Calculated properties

## TaIr2Ga (#123), neutral hydrogen interstitial (H_i), 32 atoms/cell
r2SCAN results
maximum atomic displacement in the host lattice: 0.057 Å

## rock-salt GaN (Fm-3m)
HSE06 results
computed largest gap near EF: 1.944 eV
computed E_LUMO − E_HOMO: 1.944 eV
lab value: GaN (phase not stated): band gap = 3.5 eV (direct, at low temperature)